[r²SCAN with HSE06 band edges] Ca2LaNbO6 (#146): p-type doping limit above the VBM = 1.94 eV, n-type Fermi-level limit below the conduction band edge = 1.66 eV
[HSE] SrBi2O4 (#12), (201) slab, Bi-terminated, with O beneath, from the bulk band edges: CBM depth below vacuum = 1.45 eV